{"formula": "tetragonal ZnMg₄O₅", "sg": "I4/m", "xc": "r²SCAN", "magnetization M [μB per atom]": 0.00}
{"formula": "monoclinic Bi₅SnPt₃", "sg": "P2/m", "xc": "r²SCAN", "G [GPa]": 34, "Young's modulus [GPa]": 90}